Simulation summary

rev-vdW-DF2 gives the sublimation 1/2 Ga2(OtBu)6(s) → GaC12H27O3(g) (molecular crystal, space group P-1, 1 formula unit per primitive cell, hypothetical packing copied from the In analogue, an ordered model of a disordered crystal) (remark: this method missed its lab check on differences between like compounds; probably too high, as the crystal has no thermal expansion or disorder) an entropy of sublimation at 298 K and 1 bar of 239 J/(mol K).
r2SCAN gives interstitial H in the near-interface region of the Al2O3/GaN(0001) system (3.7 Å into the amorphous Al2O3 from interface 1, the Ga face, (0001), of GaN against Al2O3, bonded to 1 O at charge +1, bonded to 2 Al at charge -1, Fermi level at the VBM of GaN, against H2 molecules) (remark: one site in one model; not checked against measurements) a defect formation energy in charge state 0 of 2.29 eV and a defect formation energy in charge state -1 of 2.83 eV.
RPBE//rev-vdW-DF2 gives CH3CHO adsorbate on RuAl(100), Al-terminated (remark: the same calculation in rev-vdW-DF2 missed its lab check) a ΔE_ads (negative for stable adsorption) of -1.03 eV and a formation energy (gas-phase references: CH4, H2O, H2) of 1.67 eV.
r2SCAN gives Ti-doped polar orthorhombic Hf0.5Zr0.5O2 (Pca2₁) with Ti on 6.25% of cation sites (biaxially strained (+2%) (001) film, one Hf15Zr15Ti2O64 special quasi-random supercell, monodomain state, direction 1 the long axis and direction 3 the polar axis, with P measured from fluorite) (remark: not checked against measurements) a piezoelectric charge constant d33,f of a clamped film, perpendicular to the film plane of -6.71 pm/V.
LAK on r²SCAN geometries gives an O atom (bonded to 4 In at 2.15 to 2.48 Å) in In-Ga-O in the amorphous phase (In:Ga at. ratio 1:1) (quenched, defect-free, sample ID 3) (remark: such values missed their lab check; a learned potential made the glass) a ¹⁷O quadrupolar coupling constant C_Q of 2.75 MHz.
r²SCAN+rVV10 predicts that HNEtMe adsorbed on β-Si3N4(0001) with 6.0 NH2 and 6.0 NH per nm² (coverage 0.67 per nm², intact) (remark: not checked against measurements) has a binding energy to the surface (negative if bound) of -0.44 eV.
r²SCAN+rVV10 predicts that a shorted capacitor of wurtzite Al0.75Y0.25N (0001) between N-ended TaN(111) electrodes (8 cation planes thick, ordered alloy with zigzag chains of the rarer cation, rock-salt TaN strained to fit the film, abrupt single-domain model, planes counted from the interface that the polarization points away from) (remark: not checked against measurements; the electrode is strained by up to 7.8%; an electrode reconstructed) has a local density of states at the Fermi energy in cation plane 7 of 0.00025 per eV per cation and a local density of states at the Fermi energy in cation plane 8 of 0.0031 per eV per cation.
r²SCAN-D4//ωB97X-D3(BJ) gives the reactant complex of the gas-phase ligand exchange MoH2Cp2 + AlCl3 → MoH2CpCl + AlCpCl2 (total electron spin 0) (remark: not checked against measurements) a relative enthalpy ΔH at 298 K (isolated reactants taken as zero) of -134.4 kJ/mol.
PBEsol ΔSCF on r²SCAN+rVV10 geometries gives an N atom (in C9H24HfN3; bonded to 2 C and Hf, and to Ge of the surface; one of 2 alike) of the adsorbed product of the step Hf(NEtMe)4 → Hf(NEtMe)3* + NEtMe* on pristine p(2×2)-reconstructed Ge(100) with buckled dimers (adsorbed at an areal density of 0.78/nm²) (remark: not checked against measurements; the product may have lower forms) a change in N 1s binding energy from its value for N bonded to 2 C and one Hf in tetrakis(ethylmethylamido)hafnium(IV) vapour of 0.76 eV.
transition-state theory on rev-vdW-DF2//r²SCAN+rVV10 predicts that the etch step (*Si)2(*SiCl)SiCl + MeOH(g) → (*Si)2(*SiCl)Si(OCH3) + HCl(g) (MeOH replacing Cl) on Si(100)-(2×1), with one Cl on each dimer atom (1.18 nm² cell) (remark: r2SCAN+rVV10 missed its lab check on barriers) has a log10 of the elementary-step rate per free surface site in s⁻¹ from the gas at p = 1 Torr and T = 25 °C of -5.6, a log10 of the elementary-step rate per free surface site in s⁻¹ from the gas at p = 1 Torr and T = 250 °C of -2.8, a log10 of the elementary-step rate per free surface site in s⁻¹ from the gas at p = 1 Torr and T = 600 °C of -1.1, a log10 of the rate constant in s⁻¹ for reaction from the adsorbed state at 25 °C of 1.6 and a log10 of the rate constant in s⁻¹ for reaction from the adsorbed state at 250 °C of 5.3.
rev-vdW-DF2//r²SCAN+rVV10 gives the removal of one surface atom as AlO(g) on Al(111) + 4.8 O/nm² (adsorbed on the bare surface) (cell area 0.83 nm²) (remark: not checked against measurements; an upper bound) a minimum removal energy over the sites sampled, any ligands coming from the surface of 5.80 eV.
HSE06 gives the point defect P_i in C-type Dy2O3 (Δμ_i = 0 for all elements, relative to the elemental phases) (remark: a lower state may be missing; an unsure finite-size correction; the guest's 4f shell is frozen; not checked against measurements) a formation energy E_f of the defect with charge +5 for a Fermi level at the top of the valence band of -10.07 eV.
HSE06 on r²SCAN geometries gives an O atom (bonded to 4 In; 2.64 Å from the defect) at interstitial H (charge +1; as a hydroxyl; nearest metals In at 2.3 Å, In at 2.6 Å, In at 2.7 Å, In at 2.7 Å and Ga at 3.0 Å) in amorphous multicomponent oxide with In, Ga and Zn cations in a mole ratio of 2:2:1 (remark: such values missed their lab check; a learned potential made the glass; includes a lasting rearrangement of the glass) a ¹⁷O quadrupolar coupling constant C_Q of -1.37 MHz.
RPBE//r²SCAN+rVV10 predicts that the etch step *Al + *OH + HBr(g) → *Al-Br + H2O(g) (HBr turning OH into H2O) on amorphous Al2O3 with an OH coverage of 7.2 nm⁻² (cell area 1.11 nm²) (remark: not checked against measurements; one patch of a glass that a learned potential made; other bonds change too; the surface is metastable, as it has a lower form) has a reaction energy from the separated reactants to the separated products of -0.12 eV and a ΔE from separated reactants to adsorbed products, prior to desorption of -0.13 eV.
PBEsol on HSE06 geometries predicts that V_O-Ti_Hf in m-HfO2 (charge -2, spin 1, on the O site with 4 Hf at a mean 2.20 Å, about C1 symmetry, nucleus: Ti with 6 O at 2.13 to 2.29 Å, part of the defect and with the most spin) (remark: transition-metal guests' couplings missed their lab check; much of the isotropic part may be the PAW potential's error; the orbital term is left out, and may be large) has an isotropic part of the ⁴⁷Ti hyperfine tensor of 20.2 MHz.
LDA gives polar orthorhombic (Pca21) ZrO2 with Al on 18.8% of the cation sites and compensating vacancies on 4.69% of the O sites (stress-free, one quasi-random Zr26Al6O61 cell) (remark: not checked against measurements; the polar phase is strongly distorted) a theoretical E_gap (counting any defect levels) of 3.6 eV.